[PBEsol ΔSCF on r2SCAN geometries] molybdenite (MoS2) in P6_3/mmc, N_S–Re_Mo center, 2H polytype, at the measured lattice, charge 0, atom: Mo with 1 N at 2.03 Å and 5 S at 2.41 to 2.42 Å, 2.0 Å from the defect (remark: such values missed their lab check, which had only other elements): ΔBE(Mo 3d) vs. defect-free bulk = 0.10 eV
[r2SCAN+rVV10] Si(100)-(2×1), with one H on each dimer atom, band of the rock of CH3 bonded to O (mixed with the O-C stretch of CH3 bonded to O; 2 modes per cell) at the reacting site after the step Si-H* + Hf(MeCp)2Me(OMe) → Si-Hf(MeCp)2(OMe)* + CH4, 1.2 nm² cell (remark: not checked against measurements; the product may have lower forms): infrared intensity per cell for polarization perpendicular to the surface = 4.7 km/mol
[RPBE//rev-vdW-DF2] reaction PH* → H* + P* on Al/Cu-terminated η2-CuAl(001) (axes b < c < a): forward barrier Ea,fwd, referenced to the adsorbed reactant = 0.59 eV
[DFT-r2SCAN] perfect crystal of fcc Cu, uniaxial tension normal to (335) at 0 K, lateral lattice fixed, no shear, minimal cell (slip suppressed): ½(σxx + σyy) at peak σzz, z along the loading normal, tension positive = 11.4 GPa
[LDA on r2SCAN+rVV10 geometries] M-phase (P21/c) Hf0.5Zr0.5O2 (001) film with 6 layers of metal ions and vacuum on both sides, Hf and Zr in alternate planes, 2×1 cell, bare, doped with 2 N for O and 1 O vacancy per 53 Å² cell, dopants in the outermost cation layer at the face with the lower vacuum level before doping (remark: the same calculation in r2SCAN+rVV10 missed its lab check; the doped film is only metastable with the dopants in the middle): segregation energy E_seg relative to the slab center (negative = favorable) = -0.722 eV per N
[r2SCAN+rVV10] polar orthorhombic (Pca21) Hf0.5Zr0.5O2 with Zn on 3.12% of the cation sites and compensating vacancies on 1.56% of the O sites, (111) film at -2% biaxial strain, one quasi-random Zr16Hf15ZnO63 cell, uniform polarization reversal through the tetragonal structure (remark: this method missed its lab check; the tetragonal structure is distorted; real films switch at far lower fields): forward intrinsic coercive field (maximum-slope estimate from the switching path) = 12.8 MV/cm, intrinsic coercive field for backward switching, from the steepest slope of the energy path = 8.5 MV/cm
[optB88-vdW//rev-vdW-DF2] dissociation of adsorbed SiH3CH3 into adsorbed CH3 and SiH3 on Ni/Si-terminated NiSi(010) (lattice parameters b < a < c) (remark: the same calculation in rev-vdW-DF2 missed its lab check): forward barrier Ea,fwd, referenced to the adsorbed reactant = 1.03 eV, apparent activation energy relative to the gas-phase reactant = 0.24 eV
[r2SCAN+rVV10] amorphous Ta2O5 network, one Ne atom, lowest-energy site in one cell, centered 2.38 Å from the nearest atom of the pristine glass, shortest contact Ne–O 2.49 Å (remark: not checked against measurements; a learned potential made the glass): dissolution energy (referenced to the free gas, negative if favorable) = 0.00 eV, ZPE correction to the solution energy = 0.03 eV
[PBEsol on HSE06 geometries] α-quartz GeO2 in P3121, F on O's site next to a vacancy of Ge, charge 0, spin 1/2, about C1 symmetry, nucleus: O with 1 O at 1.45 Å and 1 Ge at 1.81 Å, part of the defect, 2.86 Å from the atom with the most spin: isotropic ¹⁷O HFCC = -14.6 MHz, ¹⁷O anisotropic hfi parameter (A∥ − a)/2 = -17.1 MHz, ¹⁷O quadrupole coupling constant = -16.6 MHz, atomic spin population (Voronoi partitioning) = 0.101 electrons
[DD-PBE0 on r2SCAN+rVV10 geometries] perovskite-phase BaTiO3 with Y occupying 6 of the Ba sites and Al occupying 6 of the Ti sites in 8 formula units, one special quasirandom structure, stress-free, monoclinic Cc (remark: not checked against measurements): calculated energy band gap = 4.8 eV
[rev-vdW-DF2//r2SCAN+rVV10] 5-fold site on the FeF3(01-12) surface, reaction Fe* + 3 F* + SiCl4(g) → Fe vacancy + FeF2Cl(g) + SiFCl3(g) at a top Fe atom (originally bonded to 5 F), periodic surface cell, 1.33 nm² in area (remark: r2SCAN+rVV10 missed its lab check on which materials etch): overall reaction energy per removed atom = 3.10 eV
[LDA + Kubo-Greenwood on PBEsol geometries] Ni3Al in Pm-3m, random substitution of nickel by aluminum, 5.8 per 100 lattice sites, i.e. 8% of the Ni sublattice, ferromagnetic initialization, static lattice, directionally averaged (remark: the extrapolation to zero broadening is over 20% unsure; spin-orbit coupling, which is left out, would probably raise it; any ferromagnetism of this host is weak, and may not be real): spin-up residual resistivity (spin parallel to the initial moments) = 100 micro-ohm cm, ρ0↓ (↓ = spin antiparallel to the starting moments) = 100 micro-ohm cm
[optB88-vdW on rev-vdW-DF2 geometries] clean (110) facet of RuAl, ordered monolayer of the thiol C7H8S (R-SH → RS* + ½ H2, R = benzyl), 3.19 molecules/nm², 2 per cell (remark: this kind of calculation missed its lab check; r2SCAN+rVV10's magnetism here may be an artefact; such changes were mostly too negative; noisy by about 0.05 eV; a ring has leant over, and binds through its carbons): work function shift relative to the uncoated surface = -1.33 eV
[HSE06 ΔSCF] Si3N4/Al0.25Ga0.75N system (polar Al0.25Ga0.75N orientations), N atom (bonded to 3 Si at 1.66 to 1.76 Å; 5.3 Å from the defect's centre; 5.4 Å into the amorphous Si3N4 from the interface at the metal face (0001) of Al0.25Ga0.75N) at an N vacancy (charge 0; spin moment 1 μB; 3.7 Å into the amorphous Si3N4 from the interface at the N face (000-1) of Al0.25Ga0.75N) in a stack (remark: atoms' shifts narrowly missed their lab check; one small model of the interface; the mean of any spin-split line; the carrier is trapped on other atoms nearby): N 1s core-level shift relative to the same atom in the defect-free structure = 0.09 eV
[PBEsol on r2SCAN geometries] F/Ge(100) at a coverage of 12.5 nm⁻² (substrate initially bare with p(2×2) buckled dimers), recoil ejection of GeF from the surface, GeF kicked as a whole normal to and out of the surface, 2 Ge-Ge and 2 Ge-F bonds to the surface, Ge lying 1.73 Å below the top atom, 1.28 nm² lateral cell, 0 K (remark: the same calculation in r2SCAN missed its lab check on differences between elements' cohesive energies): energy required to fully detach neutral GeF without re-optimisation of either fragment = 5.05 eV
[RPBE on r2SCAN geometries] Au on W's site in amorphous W50Si20N30, mean over sites (remark: not checked against measurements; a learned potential made the glass; some hops differ from the host atom's; only 1 site gave a value; sites were chosen for an easy hop of the host's atom): attractive interaction energy with a neighbouring W vacancy (negative if repulsive) = 0.39 eV, activation energy offset from tungsten self-diffusion by vacancy hopping (migration energy difference minus vacancy binding energy) = -1.83 eV